First-principles data

Cs₃BaCu₄(SO₄)₈ (space group No. 1) was studied in r2SCAN+U, where its calculated density equals 3.72 g/cm^3 and its formation energy ΔEcp relative to the most competing phases equals 50 meV atom⁻¹.
Zn on Cd's site in CdAlSbTe (space group Pmn21) was studied in the study of a defect (r2SCAN+rVV10, against HSE06's band edges), where its formation energy of the defect with the Fermi level at mid-gap, under growth conditions that favour it equals 0.08 eV.